First-principles data

The (Sc_Si–F_C) defect complex in 4H-SiC (ground-state structure at each charge state q) was studied in DD-r2SCAN (remark: not checked against measurements), where its V_rel (q = +1, EF = VBM) equals 11.2 Å³, its relaxation volume for q = +1, EF at the CBM equals 11.6 Å³, its strain derivative of the defect formation energy, dE_f/dε, for biaxial tension in the (001) plane, q = +1, EF at the VBM equals -324 meV/%, its lowest slope of formation energy vs. tensile strain among defect orientations, uniaxial stress along [100], charge +1, Fermi level at the valence band maximum equals -143 meV/% and its strain coefficient of the formation energy (tension positive) for uniaxial loading along [100] with free lateral relaxation, most positive over orientations, charge +1, Fermi level at EV equals -101 meV/%.